Computed values

germanium, C interstitial by r2SCAN meta-GGA -> distance from the C atom to its nearest neighbour, Ge (charge +1) 1.87 Å, distance from the C atom to its nearest neighbour, Ge (charge 0) 1.88 Å, distance from the C atom to its nearest neighbour, Ge (charge -1) 1.91 Å
clean TiSi$_{2}$(001) with the C54 structure, reaction MoO2Cl2 → MoOCl2* + O* at a full inhibitor layer of 3-hexyne (bound by hexyne → C6H9* + H*; 2.6 per nm²), supercell area 1.57 nm², p$_{gas}$ = 10 Pa by transition-state theory on rev-vdW-DF2//r2SCAN+rVV10 (remark: not checked against measurements; from a constrained structure, not a true saddle; its electronic state is in doubt; the slab has a lower form; with estimated vibrations) -> Arrhenius activation energy of the reaction from the adsorbed state (400 °C) 1.01 eV, log10 of the rate constant of the reaction from the adsorbed state in s⁻¹ (400 °C) 5.7, log10 of the reverse rate constant in s⁻¹ (400 °C) 11.6, log10 of the forward rate per site in s⁻¹, ignoring the reverse reaction (400 °C) 4.1
gas-phase dissociation AlCl(SMe)⁺ → Al(SMe)⁺ + Cl by ωB97M-V//ωB97X-D3(BJ) (remark: not checked against measurements) -> dissociation energy at 0 K 4.31 eV
gas-phase reaction MoOF4 + SiH3NHSiH3 → Mo(N(SiH3)2)(OH)F4, second reactant: a molecular model of an imide bridge; surface modeled: silicon nitride by ωB97M-V//ωB97X-D3(BJ) (remark: not checked against measurements) -> activation enthalpy at 298 K (from separated reactants, singlet path) 148.5 kJ/mol
the aqueous cleavage of the Ge-H bond of GeH(GeH3)2-H (a cluster model of germanium) by OH⁻, 3 further explicit waters, etchant at 1 mol/L, direct path with no adduct by r2SCAN-D4/SMD//B3LYP-D4 (remark: this method missed its lab check) -> Gibbs energy of the reactant complex relative to the separated reactants (25 °C) 33.8 kJ/mol, Gibbs energy of the intermediate relative to the separated reactants (with the bond broken and a new group on the center, 25 °C) 107.4 kJ/mol, Gibbs energy of the second transition state relative to the separated reactants (H transfer, 25 °C) 104.6 kJ/mol, Gibbs energy of the product complex relative to the separated reactants (25 °C) 13.6 kJ/mol
a free-standing (100) film of 12 cation layers cut from tetragonal (P42/nmc) Hf0.5Zr0.5O2, indexed on a 3.6 × 3.6 × 5.2 Å cell, Hf and Zr in alternate planes, bare by r2SCAN+rVV10 (remark: not checked against measurements; it may have no barrier to the lower form; only metastable) -> surface energy (mean of both faces) 1.80 J/m2, energy relative to the bulk monoclinic (P21/c) phase 441.0 meV per cation, energy above the lowest structure found for this film 25 meV per cation, magnitude of the difference between its faces' vacuum levels 0.84 eV
OH/NH-covered β-Si$_{3}$N$_{4}$(0001), with 6.0 OH nm⁻² and 6.0 NH nm⁻², reaction N-H* + HfI4 → N-HfI3* + HI, surface cell area 1.50 nm² by r2SCAN+rVV10 (remark: this method missed its lab check on barriers; includes a surface proton's move; other bonds change too; the saddle may be that of another motion; the slab has a lower form) -> activation barrier (from the adsorbed state) 2.51 eV
cubic IrAl in #221, unsupported nanowire of diameter 1.47 nm with its axis along [100], made, 38-atom Al$_{19}$Ir$_{19}$ repeat unit, axial transport at 300 K by RPBE on rescaled r2SCAN geometries (remark: not checked against measurements) -> ballistic conductance 15.0 G₀, ballistic conductance per cross-sectional area 0.668 ×10¹⁵ S/m², ratio to the bulk's ballistic conductance per area 1.94, ratio to the bulk's conductivity (at the same constant relaxation time) 1.58
amorphous Ga-Zn oxide (Ga:Zn = 1:1), O atom (bonded to 2 Ga and 1 Zn; 3.05 Å from the defect) at an O vacancy (charge +2; the missing O was bonded to 1 Ga and 3 Zn; nearest metals Zn at 2.0 Å, Zn at 2.3 Å, Zn at 2.5 Å, Ga at 3.2 Å and Ga at 3.2 Å) by r2SCAN meta-GGA (remark: not checked against measurements; a learned potential made the glass; includes a lasting rearrangement of the glass; without the cell's charged background, about 0.2 eV higher per unit of positive charge; with the core hole its sign may differ) -> initial-state O 1s binding-energy shift (relative to its element's mean in the defect-free film) 0.57 eV, initial-state O 1s binding-energy shift (relative to the same atom without the defect) 0.42 eV
atomic O on the ferromagnetic Ni(111) surface, O at its most stable site, 2.1 atoms/nm² by rev-vdW-DF2 -> vibrational frequency of O in the fixed host (lowest of three modes) 399 cm⁻¹, vibrational frequency of O in the fixed host (middle of three modes) 400 cm⁻¹, vibrational frequency of O in the fixed host (highest of three modes) 490 cm⁻¹
Al_Si substitution in the Mo(110)/amorphous SiO$_{2}$/Mo(110) sandwich containing 1.8 extra O per nm², in a-SiO$_{2}$, 6.6 Å from the outermost atomic plane of the electrode at interface 1, coordinated by 4 O, 8.9×10¹³ cm⁻² by r2SCAN meta-GGA (remark: one site in one model) -> charge state at the electrode's Fermi level -1 e, number of Bader electrons that the electrode gains from the defect -0.40, Bader charge of the Al atom 2.61 e, length of the Al atom's shortest bond, to O 1.74 Å
zircon-type ZrSiO$_{4}$, vacancy on the Si sublattice, ground-state structure at each charge state q by HSE06 hybrid DFT (remark: the same atoms are lower as another defect; a doubtful state; the supercell may bias an open shell's anisotropy; not checked against measurements) -> transition level above the valence band top at a hydrostatic volume change of -1.5% (0/-1) 2.274 eV, transition level above the valence band top at a hydrostatic volume change of +1.5% (0/-1) 2.284 eV, transition level above the valence band top at -2% biaxial strain in the (001) plane (0/-1) 2.290 eV, transition level above the valence band top at +2% biaxial strain in the (001) plane (0/-1) 2.276 eV, transition level above the valence band top at -1% strain under uniaxial stress along [100] in the most favourable orientation (0/-1) 2.286 eV, transition level above the valence band top at +1% strain under uniaxial stress along [100] in the most favourable orientation (0/-1) 2.279 eV
Si$_{0.5}$Ge$_{0.5}$(100)-(2×1):H with one H per dimer atom, C atom (in C5H9O2; bonded to 3 H and C; one of 2 alike) of reacted acetylacetone (enol) (turned into C5H9O2 (with H from the slab, on Si)), surface concentration Γ = 0.82 nm⁻² by HSE06 ΔSCF on r2SCAN+rVV10 geometries (remark: not checked against measurements; one random arrangement of the alloy; other products may be lower) -> core-level C 1s binding-energy shift (relative to C bonded to 3 H and C in gaseous Hacac, 1.49 Å from its heavy neighbour) -2.01 eV
formation of RuHI(CO)$_{3}$ from Ru(CO)$_{3}$ and HI by gas-phase oxidative addition by ωB97X-D3(BJ) -> reaction entropy at 298 K and 1 bar -152.4 J/(mol K), zero-point contribution to the reaction enthalpy 12.8 kJ/mol
pseudomorphic Os on Au(111), 1 monolayer by r2SCAN+rVV10 -> work function 5.77 eV, shortest distance from the first layer to substrate Au 2.78 Å, Bader charge per atom of the first layer 0.06 e, magnitude of the top layer's Hirshfeld spin moment per atom 1.19 μB, top layer's d-band centre relative to the Fermi level -1.09 eV
(2×1)-reconstructed Si(100) with each dimer capped by one OH and one H (OH groups all on the same side of the row), reaction OH* + BuSH → SBu* + H2O (BuSH = butanethiol), supercell area 1.18 nm², p$_{gas}$ = 10 Pa by transition-state theory on optB88-vdW//r2SCAN+rVV10 (remark: r2SCAN+rVV10 missed its lab check on sticking probabilities) -> Arrhenius activation energy of the reaction from the adsorbed state (250 °C) 1.09 eV, log10 of the rate constant of the reaction from the adsorbed state in s⁻¹ (250 °C) 1.4, log10 of the reverse rate constant in s⁻¹ (250 °C) 2.5, log10 of the reaction probability per collision (250 °C) -10.0